DFT results

Mo(NtBu)2(NMe2)2 adsorbed on dried amorphous SiO2, with strained, exposed Si and 1.4 free OH per nm², coverage 0.34 per nm², intact
functional: RPBE-D3//r²SCAN+rVV10
remark: the same calculation in r2SCAN+rVV10 missed its lab check; one small patch, and a learned potential made the glass; the surface is metastable, as it has a lower form
adsorption energy (negative if bound): -2.83 eV

Hf(NMe2)4 adsorbed on Si0.5Ge0.5(100), with OH on each dimer's Si and H on its Ge, on alternate sides of the row, coverage 0.82 per nm², intact
functional: RPBE-D3//r²SCAN+rVV10
remark: not checked against measurements; one random arrangement of the alloy; at best metastable, as a reacted form is lower in r2SCAN+rVV10
adsorption energy (negative if bound): -0.87 eV

SiH2Br2 adsorbed on Si-terminated TiSi2(111) (Strukturbericht C54)
functional: optB88-vdW//rev-vdW-DF2
remark: the same calculation in rev-vdW-DF2 missed its lab check; some starts fell apart, so it may be short-lived
adsorption energy E_ads (negative = bound): -0.56 eV
formation energy taking HBr(g), SiH4(g) and H2(g) as reference states: -2.13 eV

atomic fluorine adsorbed on NiAl(110) exposing both Al and Ni atoms
functional: rev-vdW-DF2
remark: this method missed its lab check
adsorption energy E_ads (negative = bound): -4.89 eV
energy of formation from HF(g) and H2(g): -0.99 eV

SiCl2(CH3)2 adsorbed on Cu(111)
functional: RPBE//rev-vdW-DF2
remark: the same calculation in rev-vdW-DF2 missed its lab check
adsorption energy E_ads (negative = bound): 0.30 eV
formation energy ΔEf with respect to gaseous CH4, SiH4, HCl and H2: -0.71 eV

Si2Cl6 adsorbed on CH3-terminated Si(111), with one CH3 on each top Si atom, coverage 0.87 per nm², intact
functional: r²SCAN+rVV10
remark: not checked against measurements
adsorption energy (negative if bound): -0.40 eV

TiCl4 adsorbed on Cl-terminated Ge(100)-(2×1) with one Cl per dimer atom, coverage 0.78 per nm², intact
functional: RPA+rSE@PBEsol//r²SCAN+rVV10
remark: not checked against measurements
adsorption energy (negative if bound): -0.33 eV

SiF4 adsorbed on β-Si3N4(0001) with 6.0 F and 6.0 NH per nm², coverage 0.67 per nm², intact
functional: rev-vdW-DF2//r²SCAN+rVV10
remark: not checked against measurements
adsorption energy (negative if bound): -0.25 eV

atomic Cl adsorbed on bare TiN(111), ending in Ti, coverage 1.08 per nm²
functional: r²SCAN+rVV10
remark: this method missed its lab check; the slab's magnetism is unchecked; the slab's magnetism is probably much exaggerated
adsorption energy (negative if bound): -5.39 eV
adsorption energy referenced to half a gas-phase Cl2 molecule: -4.08 eV

MoCl4 adsorbed on Mo(110) precovered with 8.0 Cl per nm², 1.12 nm² cell
functional: optB88-vdW//rev-vdW-DF2
remark: the same calculation in rev-vdW-DF2 missed its lab check on clean surfaces; the layer rearranges into a higher form than its reference, and a lower one may exist; an adsorbed state may be short-lived
adsorption energy E_ads (negative = bound): -0.49 eV

SiCl2(ads) on freestanding ML-MoS2, coverage 0.72 per nm², intact
functional: ωB97M-V//r²SCAN+rVV10
remark: not checked against measurements
adsorption energy (negative if bound): -0.45 eV

CF3COOH adsorbed on Co(0001), with a full layer of H in fcc hollows, coverage 1.19 per nm², intact
functional: rev-vdW-DF2
remark: not checked against measurements; at best metastable, as a reacted form is lower in r2SCAN+rVV10
adsorption energy (negative if bound): -0.31 eV

GaEt3 adsorbed on hydroxylated bixbyite Y2O3(111), with 3.1 bridging OH per nm², coverage 0.52 per nm², intact
functional: ωB97M-V//r²SCAN+rVV10
remark: not checked against measurements
adsorption energy (negative if bound): -2.12 eV

H2Se adsorbate on a clean TiO2(101) substrate (anatase phase), coverage 0.86 per nm², intact
functional: HSE06-D3//r²SCAN+rVV10
remark: not checked against measurements
adsorption energy (negative if bound): -0.80 eV

atomic Cl adsorbed on Ru(0001) precovered with 7.9 Cl per nm², 1.02 nm² cell
functional: r²SCAN+rVV10//rev-vdW-DF2
remark: the same calculation in rev-vdW-DF2 missed its lab check on clean surfaces
adsorption energy E_ads (negative = bound): -2.60 eV
E_ads − E_ads(clean surface), positive if weaker: 1.60 eV

AlMe2(OiPr) adsorbed on bare Ir(111), coverage 0.98 per nm², intact
functional: rev-vdW-DF2
remark: the same calculation in r2SCAN+rVV10 missed its lab check; partly dissociated, with a bond stretched by over 18%; counts from the monomer, though the vapour can be largely dimers
adsorption energy (negative if bound): -2.44 eV

trisilylamine adsorbed on bare monoclinic HfO2(-111), coverage 0.76 per nm², intact
functional: ωB97M-V//r²SCAN+rVV10
remark: not checked against measurements; at best metastable, as a reacted form is lower in r2SCAN+rVV10
adsorption energy (negative if bound): -1.98 eV

HI adsorbed on hydroxylated m-ZrO2(-111), 4.5 bridging OH nm⁻², coverage 0.75 per nm², intact
functional: rev-vdW-DF2//r²SCAN+rVV10
remark: not checked against measurements; at best metastable, as a reacted form is lower in r2SCAN+rVV10
adsorption energy (negative if bound): -0.41 eV

SiHMe3 adsorbed on fluorinated α-Al2O3(0001), with 15.3 bridging F per nm², coverage 0.73 per nm², intact
functional: HSE06-D3//r²SCAN+rVV10
remark: not checked against measurements
adsorption energy (negative if bound): -0.37 eV

H2O(ads) on freestanding ML-WSe2, coverage 0.66 per nm², intact
functional: HSE06-D3//r²SCAN+rVV10
remark: not checked against measurements
adsorption energy (negative if bound): -0.17 eV

adsorbed WF6 on a fluorinated wz-ZnO (10-10) surface carrying 11.9 F atoms per nm², coverage 0.75 per nm², intact
functional: r²SCAN+rVV10
remark: not checked against measurements; the surface is metastable, as it has a lower form; at best metastable, as a reacted form is lower in r2SCAN+rVV10; a bond of the surface opens
adsorption energy (negative if bound): -1.01 eV

RuCp2 adsorbed on Al-terminated RuAl(100) precovered with 14.9 Al per nm², 1.61 nm² cell
functional: rev-vdW-DF2
remark: this method missed its lab check on clean surfaces; the layer is metastable
adsorption energy E_ads (negative = bound): -0.71 eV

SiH4 adsorbed on Rh(111) precovered with 6.0 Cl per nm², 1.01 nm² cell
functional: RPBE//rev-vdW-DF2
remark: the same calculation in rev-vdW-DF2 missed its lab check on clean surfaces; a pose with a barely broken bond is lower; an adsorbed state may be short-lived; it may split as it lands
adsorption energy E_ads (negative = bound): -0.53 eV

GaN(0001) with NH2 on three of every four top Ga atoms and NH3 on the fourth, with adsorbed BCl3, coverage 0.95 per nm², intact
functional: HSE06-D3//r²SCAN+rVV10
remark: not checked against measurements; the slab has an unscreened polarization field
adsorption energy (negative if bound): -1.12 eV